First-principles data

Crystal & Space group & Case & Functional & Ionization potential [eV] \\
\hline
HfTiO$_4$ & - & (001) slab, ca. 7 Å thick, in the ordered crystal's own setting, outermost O sites occupied by Se & DFT-PBEsol & 6.05 \\
NaLaO$_2$ & I4$_1$/amd, no. 141 & (110) face, 6.8-Å-thick slab & DFT-PBE & 3.67 \\